DFT results

Formula; Symmetry; System; Theory; Remark; Result
beta-SiC; -; Mn dopant on a Si site, 3C polytype, charge +1, spin 1, about Td symmetry, nucleus: Si with 4 C at 1.88 to 1.89 Å, 5.34 Å from the atom with the most spin, mean of 12 alike; r2SCAN on HSE06 geometries; "may be spin-contaminated; the isotropic part lacks core polarization"; "Fermi-contact hyperfine coupling a for silicon-29 -0.71 MHz; ²⁹Si anisotropic hyperfine parameter b (with A∥ = a + 2b) -0.10 MHz"
breakdown of RuO(C6H6) already adsorbed on ruthenium (0001) into RuO* and C6H6*; -; -; harmonic transition-state theory on optB88-vdW//rev-vdW-DF2; "the same calculation in rev-vdW-DF2 missed its lab check on barriers; an adsorbate's ring lies on the surface, and has nearly left its metal"; "log10 kf(200 °C) in s⁻¹ 10.1; log10 kf(300 °C) in s⁻¹ 10.6; log10 kf(400 °C) in s⁻¹ 10.9"
TiC; Fm-3m, cubic; Sn in solid solution, rich limits set by the pure elements or spontaneous vacancies, ignoring other compounds; optB86b-vdW on r2SCAN geometries; the same calculation in r2SCAN missed its lab check; "equilibrium activation energy Q for diffusion via C vacancies in the Ti-rich limit, measured from its lowest-energy site 2.88 eV; equilibrium activation energy Q for diffusion via C vacancies in the C-rich limit, measured from its lowest-energy site 5.47 eV"
Sn substituting for Au at the Σ9 (221)[1-10] symmetric tilt grain boundary in fcc Au; -; one Sn atom per 0.51 nm² of boundary, pulled along its normal at 0 K with the lateral lattice held, 76-site bicrystal 5.8 Å across at its narrowest with boundaries 13 Å apart, strain counted from the clean bicrystal's length, tension positive; RPBE; not fully relaxed; "normal stress under 11.25% tensile strain 4.0 GPa; normal stress under 15% tensile strain 4.0 GPa; normal stress under 18% tensile strain 4.0 GPa"
perovskite-phase GdScO3; -; (110) film at +2% biaxial strain, space group Pnma; r2SCAN+rVV10; not checked against measurements; "average distance from Gd to its bonded neighbors 2.352 Å; minimum bond length around Gd 2.248 Å; Gd-site ECoN 5.9; maximum Gd displacement from the ideal position 0.37 Å; average distance from Sc to its bonded neighbors 2.099 Å; minimum bond length around Sc 2.073 Å"
romarchite (SnO); -; As dopant on a Sn site; DD-RSH-CAM + a hydrogenic model with r2SCAN's band mass; "an unsure finite-size correction; the host's gap may be too wide; this method missed its lab check"; (+1/0) donor level above the valence band 0.55 eV
anatase-type TiO2 with Ti-site co-doping by 1 Bi and 1 Ta per 16 formula units; -; lowest arrangement found, stress-free, space group P1, the ideal anatase cell's axes a ≤ b, single domain at 0 K and fixed strain; r2SCAN+rVV10 with PBEsol's Born charges and ε∞; "this method missed its lab check; the cell is polar, so this may be a frozen ferroelectric's response"; "minimum eigenvalue of the total (electronic + ionic) dielectric tensor 25.3; intermediate principal static relative permittivity 44.7; largest principal zero-frequency dielectric constant 58.0"
Cl-covered Ge(110); -; "reaction PH3(g) + Cl* → PH2* + HCl(g) (exchange with a surface group; the two bonds swap partners) at a surface Ge atom, 1.36 nm² cell"; RPBE//r2SCAN+rVV10; "not checked against measurements; includes the strain of a crowded layer"; "ΔE_ads before reaction (negative if bound) 0.03 eV; reaction energy from separated reactants to separated products 0.18 eV; E(adsorbed products) − E(separated reactants), before desorption 0.22 eV; product desorption energy -0.04 eV"
the product complex of the gas-phase abstraction SiH3N(CH3)2 + O → SiH3N(CH2)(CH3) + OH; -; triplet; ωB97X-D3(BJ); -; "C–H distance (bond broken in the reaction) 2.03 Å; Mayer bond order (MBO) of the C–H bond cleaved during the reaction 0.16; separation of the oxygen and hydrogen atoms between which the reaction forms a bond 1.00 Å; bond order (Mayer) of the O–H bond formed on going from reactants to products 0.92"
reaction HfCp2(NH)Cl* → HfCp2(NH)* + Cl* on Hf/N-terminated HfN(100); -; -; harmonic transition-state theory on r2SCAN+rVV10//rev-vdW-DF2; "the same calculation in rev-vdW-DF2 missed its lab check on barriers; an adsorbate's ring lies on the surface, and has nearly left its metal"; log10 of the reverse rate coefficient in s⁻¹ per surface site at 300 °C, for unit coverages of the reacting species 5.1
bare (-111)-oriented monoclinic ZrO2 surface; -; one impact of a neutral 25 eV Ar atom, incident along the normal, on a line that passes 0.79 Å from O 1.2 Å below the top and 1.61 Å from Zr 1.2 Å below the top, slab at 0 K; r2SCAN molecular dynamics; one trajectory, not a mean; "largest depth attained by Ar along the inward normal from the uppermost host atom (negative above it) 0.81 Å; projectile–O distance of closest approach 1.72 Å; projectile–Zr distance of closest approach 1.87 Å; highest recoil energy among the slab's oxygen atoms 7.63 eV; highest recoil energy among the slab's zirconium atoms 3.92 eV"
hydroxylated monoclinic HfO2(-111) (2.3 terminal and 2.3 bridging OH per nm²) with 6.1 HF per nm² added; -; recoil ejection of H2O from the surface, kick along the outward normal to the group H2O as a whole, which has no covalent bonds to the surface and whose O is outermost, 1.31 nm² cell at 0 K, one trajectory after a recoil of 0.8847 eV; r2SCAN molecular dynamics; may be off, as the trajectory didn't conserve energy well; max. displacement in the slab as the H2O group gets clear 0.47 Å